DFT results

Formula & Space group & Case & Theory & IP [eV] \\
\hline
(110) Ge$_2$N$_2$O surface & Cmc2$_1$ & d$_{slab}$ = 4.9 Å & DFT-r2SCAN & 6.8 \\